Computed values

When diffusion of the pair of substitutional Sb and a vacancy on Si sites along the (211) twin boundary in C11b WSi2 is calculated with RPBE (remark: not checked against measurements), the segregation energy from the same defect in bulk WSi2 (negative if bound) is -1.42 eV.

We ran RPBE on diffusion of the pair of substitutional P and a vacancy on Si sites along the coincidence interface of tetragonal WSi2(110) with Ti-terminated TiN(111) (surface cell ratio 4:9, misorientation 0.2°, ε1 = 1.2% and ε2 = 0.4% in TiN) (remark: the same calculation in r2SCAN missed its lab check; an idealized interface) and found that its segregation energy from the same defect in bulk WSi2 (negative if bound) is -1.13 eV.

We ran GGA-PBEsol on diffusion of the pair of substitutional S and a vacancy on Si sites along the coincidence interface of tetragonal WSi2(110) with Si-terminated 3C-SiC(111) (surface cell ratio 4:9, misorientation 0.2°, ε1 = -1.7% and ε2 = -2.5% in SiC) (remark: the same calculation in r2SCAN missed its lab check; an idealized interface) and found that its segregation energy from the same defect in bulk WSi2 (negative if bound) is -1.15 eV.